At the transition-state theory on ωB97M-V//r2SCAN+rVV10 (no better than guessing on published processes) level, the initial uptake of bis(tert-butylimido)bis(dimethylamido)molybdenum with no inhibitor on a-Si₃N₄ (4.3 NH₂/nm², 4.3 NH/nm²) vs. a-SiO₂ (4.1 OH/nm²) (P_prec = 10 Pa) (remark: r2SCAN+rVV10 missed its lab check on sticking probabilities; first steps on ideal surfaces, not a film's selectivity; one patch of a glass that a learned potential made; the slab has a lower form; this approach missed its lab check on selectivity; uptake on SiO2 may be too high) shows a log10 of the ratio of the uptake rate on Si₃N₄ to that on SiO₂ at 150 °C of -4.6, a log10 of the ratio of the uptake rate on Si₃N₄ to that on SiO₂ at 250 °C of -5.4 and a log10 of the ratio of the uptake rate on Si₃N₄ to that on SiO₂ at 350 °C of -6.0.